r2SCAN on r2SCAN+rVV10 geometries predicts that a slab model of the orthorhombic Pca21 Hf0.5Zr0.5O2 (101) surface (free-standing, 8 cation layers) (P along c, Hf/Zr alternating planes, ε_biax = +1.5%, +P face covered by 1 OH⁻ and −P face by 1 H⁺ per 38 Å² cell) (remark: not checked against measurements) has a surface energy σ (mean of both faces, relative to the equally strained crystal and free H2O at 0 K) of 1.27 J/m², an energy referenced to the strain-free bulk monoclinic (P21/c) phase and gaseous H2O at 0 K of 442.5 meV per cation and a bulk energy difference ΔE (equally strained parent crystal minus unstrained monoclinic P21/c) of 66.1 meV per cation. r2SCAN on r2SCAN+rVV10 geometries gives a free-standing (101) slab of tetragonal (P42/nmc) ZrO2 with 6 cation layers (planes indexed using lattice constants 3.6, 3.6, 5.2 Å, after adsorption of 2 H2O on each face of the 45 Å² cell) (remark: the same calculation in r2SCAN+rVV10 missed its lab check) a surface energy σ (mean of both faces, relative to the crystal and free H2O at 0 K) of 0.28 J/m² and a ΔE_ads per H2O vs. the bare slab (exothermic if negative) of -1.367 eV.